At the r2SCAN+D3(BJ) level, tetragonal AgBa2Sr (P4/mmm, no. 123) (remark: doubtful: it includes the strain energy of another functional's geometry) shows a formation energy from the elements of -0.10 eV per atom.

At the rev-vdW-DF2 level, trigonal ordered Hf0.25Zr0.75S0.25Te1.75 (P3m1, no. 156) shows a volume of 29.9 Å3/atom.

At the HISS level, tetragonal cadmium orthosilicate (I4/mmm, no. 139) (remark: without LO-TO splitting) shows a highest Γ-point phonon frequency of 808 cm-1.

At the LAK level, PtAl4 (R-3m) shows a DOS near EF (about ±0.2 eV) of 0.351 states/eV per atom.

According to r2SCAN, rhombohedral AlLuO6Y2 (R-3, no. 148) ((10-10) biaxial strain, ε = +2%) has a volume of 12.4 Å3/atom.

At the PBEsol level, tetragonal Co8Pd (I4/mmm, no. 139) (ε_biax = +3% in the (001) plane, all other strains zero) shows a DOS near EF (about ±0.2 eV) of 1.096 states/eV per atom, a spin polarization near the Fermi level of -72.43 %, a largest single-site spin moment (m_max) of 1.775 μB, an E(ε) − E(0) of 29.18 meV per atom and an average in-plane normal stress (+ tensile, − compressive) of 13.00 GPa.

At the PBEsol level, orthorhombic tin(IV) oxide (Pmn21, no. 31) shows a lowest zone-center optical phonon frequency (negative if imaginary) of -25.69 cm-1.

According to PET-OMat-S+D3(BJ) (machine-learned potential), SnHf2S2Se4 (C2) has a K0 of 35 GPa.

At the LDA level, InHgBi2P2 (Pm) shows a formation energy from the elements of 0.10 eV per atom.

At the HISS level, tetragonal AgAu2Zn (P4/mmm, no. 123) (at p = 4 GPa) shows a volume of 16.1 Å3/atom.

According to SevenNet-0 (machine-learned potential), ScW2Al4 (I4/mmm) has a formation energy from the elements of -0.30 eV per atom.

At the LDA level, monoclinic AgAl2ISe3 (Cm, no. 8) (fixed AgAl2S3I cell) shows a theoretical Eg (direct) of 1.488 eV.

According to r2SCAN, orthorhombic CaHf2O6Pb (Imm2, no. 44) has a hole effective mass (harmonic mean over directions) of 1.725 m₀.

According to r2SCAN, trigonal Mg2P2Sr (P-3m1, no. 164) has a lattice parameter a of 4.298 Å, a c of 7.257 Å, a theoretical density of 2.835 g/cm³ and a mean nearest-neighbour distance of 2.706 Å.

According to SevenNet-0 (machine-learned potential), trigonal InNiPdSn2 (P3m1, no. 156) (remark: without LO-TO splitting) has a highest Γ-point phonon frequency of 139 cm-1.

According to r2SCAN+rVV10, cubic ordered BaHf0.5Zr0.5O3 (Fm-3m, no. 225) has a theoretical Eg (direct) of 3.897 eV.

At the PET-OMAD-S (machine-learned potential) level, CdIn2SiAs4 (I-42m) shows a volume of 26.0 Å3/atom.

According to revPBE0, orthorhombic B2Ga3P5 (Imm2, no. 44) has a theoretical electronic band gap of 2.20 eV.

According to HSE06+D3(BJ), trigonal Mo3S6Te2Ti (P3m1, no. 156) (fixed ZrMo3S6Te2 cell) has a magnetic moment per atom of 0.01 μB/atom.

According to LDA, tetragonal ordered PbS0.8Se0.2 (I4/mmm, no. 139) (remark: doubtful: it includes the strain energy of another functional's geometry) has a formation energy from the elements of -0.59 eV per atom.

At the r2SCAN level, rhombohedral ordered Sr0.5Ca0.5BiO3 (R3, no. 146) shows a volume of 15.2 Å3/atom.

At the HISS level, RuPt (Pmmn) shows a theoretical electronic band gap of 0.00 eV.

At the PBEsol level, AgHg2BTe4 (I-4) shows a G_Hill of 17.60 GPa, a Young's modulus (Voigt–Reuss–Hill average) of 47.41 GPa, an elastic stiffness c11 of 67.83 GPa, an elastic stiffness c12 of 42.99 GPa, an elastic stiffness c13 of 44.91 GPa and an elastic stiffness c33 of 64.03 GPa.

At the r2SCAN level, monoclinic ordered Ga0.25Al0.75As0.5P0.25Sb0.25 (Pm, no. 6) (ε_biax = +1% in the (001) plane, all other strains zero) (remark: without LO-TO splitting) shows a highest Γ-point phonon frequency of 402 cm-1.